Computed values

According to r2SCAN+rVV10, Cs₂PtCl₄ [P4/mmm, No. 123] has an rms atomic displacement of cesium per Cartesian direction at 298 K of 0.177 Å, an rms atomic displacement of platinum per Cartesian direction at 298 K of 0.144 Å and an rms atomic displacement of chlorine per Cartesian direction at 298 K of 0.169 Å.